Computed values

Crystal  Case  Method  WF [eV]
Heusler InAg2Dy  (110)-oriented surface, slab thickness = 4.9 Å  PBEsol+D3(BJ)+U  3.53